Calculated properties

Mg2InSbN4 [Pmn21], interstitial K / r2SCAN (remark: may include the filling of a band) / K binding energy (one added atom) -4.29 eV / voltage on addition of one K atom -4.29 V
beta-NaFeO2-type magnesium silicon nitride, potassium interstitial (K_i) / r2SCAN (remark: may include the filling of a band) / K binding energy (one added atom) -8.86 eV / voltage on addition of one K atom -8.86 V
NbSiO4 [I41/amd], potassium interstitial (K_i) / r2SCAN (remark: with the framework broken) / K binding energy (one added atom) -4.94 eV